{"compound": "W(001)/o-Hf₀.₅Zr₀.₅O₂/W(001) heterostructure with excess O at an areal density of 6.0 nm⁻²", "system": "W atom (bonded to 1 N at 1.90 Å, 1 O at 1.94 Å and 5 W at 2.61 to 3.27 Å; bonded to the added N; in the electrode's outer plane that the polarization points towards) at interstitial N (in the electrode's outer plane that the polarization points towards) in a stack", "method": "r²SCAN ΔSCF", "remark": "atoms' shifts narrowly missed their lab check; one small model of the interface; the stack has a lower, rebuilt form; atoms move off their sites", "E_B(W 4f, with defect) − E_B(W 4f, same atom without defect) [eV]": 0.47}
{"compound": "W(110)/m-HfO₂(010)/W(110) MIM stack", "system": "W atom (bonded to 1 O at 2.31 Å and 10 W at 2.58 to 3.25 Å; bonded to the added O; 2.2 Å into the electrode from the electrode's outer plane) at interstitial O (2.5 Å into the electrode from the electrode's outer plane) in a stack", "method": "r²SCAN ΔSCF", "remark": "atoms' shifts narrowly missed their lab check; one small model of the interface", "E_B(W 4f, with defect) − E_B(W 4f, same atom without defect) [eV]": 0.29}
{"compound": "monoclinic HfO2", "space_group": "P21/c", "system": "W on Hf's site next to Y on Hf's site, charge +1, atom: W with 7 O at 1.86 to 2.22 Å, part of the defect", "method": "r²SCAN ΔSCF", "remark": "such values missed their lab check, which had only other elements", "W 4f XPS chemical shift vs. W on the Hf site (q = +2) [eV]": -0.27, "initial-state contribution to the W 4f core-level shift relative to substitutional W on the Hf site in charge state +2 [eV]": -0.29, "W 4f XPS shift due to final-state effects (referenced to tungsten substituting for hafnium in the +2 charge state) [eV]": 0.02}